First-principles data

crystal  space group  functional  dE_g/dT near 300 K (fixed lattice, r2SCAN phonons) [meV/K]
2H-CuScO₂  -  r2SCAN  -0.418
orthorhombic SrBiO₂I  #63  r2SCAN  -0.528